DFT results

[DFT-r2SCAN] Al₄₀Ba₂₁ in #157: λ_dip (reflectance) = 580 nm, reflectance at the dip = 54 %
[DFT-r2SCAN] Ag₂La₂Mg₃ in #12: normalized volume derivative of the magnetic moment, (V/M)(dM/dV) = 1.98, bulk modulus −V(∂P/∂V) = 47.8 GPa
[DFT-r2SCAN] CoFeMnSb in #216: magnetization M = 1.26 μ_B/atom
[DFT-r2SCAN] Sr2CoSbN in P4/mmm: minimum Co–N interatomic distance = 1.80 angstrom, minimum Sr–N interatomic distance = 2.83 angstrom, minimum Sr–Sb interatomic distance = 3.36 angstrom
[r²SCAN+rVV10] Ag₂BaS₂Se₂Si in #5: ΔE(VB1–VB2) = 1.47 eV
[r²SCAN+rVV10] Ba₂Po₂S₂Si in #11: minimum Si–S interatomic distance = 2.14 angstrom, minimum Si–Po interatomic distance = 2.60 angstrom, minimum Ba–S interatomic distance = 3.19 angstrom
[DFT-r2SCAN] Y4AgAl12 in Im-3m: elastic shear modulus = 56.7 GPa, Young's modulus of elasticity = 138 GPa, Poisson's ratio ν = 0.22, calculated density = 4.00 g cm⁻³, bulk modulus −V(∂P/∂V) = 82.0 GPa, elastic anisotropy (universal index) = 0.01
[DFT-r2SCAN] GaNi₄Ti₃ in #123: average imaginary part of the interband relative permittivity (800–2500 nm) = 30
[DFT-r2SCAN] Co₄LaSn₁₂ in #204: magnetization M = 0.00 μ_B/atom
[DFT-r2SCAN] Ba4FeGa2S6F4 in Pnma: avg. Bader charge (Ba) = 1.62 e, avg. Bader charge (Fe) = 1.15 e, avg. Bader charge (Ga) = 1.31 e, avg. Bader charge (S) = -1.14 e, avg. Bader charge (F) = -0.86 e
[DFT-r2SCAN] N₈O₆P₆Pb₃ in #147: ΔE(VB1–VB2) = 0.51 eV
[DFT-r2SCAN] P₂Ru₄Y in #136: optical reflectivity R at 450 nm = 55 %, optical reflectivity R at 550 nm = 59 %, optical reflectivity R at 633 nm = 62 %, optical reflectivity R at 650 nm = 62 %
[DFT-r2SCAN] ordered LaIn₀.₇₅Ga₀.₂₅ in #25: E_form = -0.64 eV per atom
[DFT-r2SCAN] Cs2In7Bi in P-4m2: density of states at the Fermi energy including spin-orbit interaction = 0.40 per eV per atom
[DFT-r2SCAN] CuSe₂Zn in #8: absorptive part of the interband relative permittivity at 3 eV = 0.81, absorptive part of the interband relative permittivity at 5 eV = 4.6
[DFT-r2SCAN] Ca3MoO6 in R-3: average Bader volume per Ca atom = 12.0 Å3, average Bader volume per Mo atom = 8.4 Å3, average Bader volume per O atom = 15.6 Å3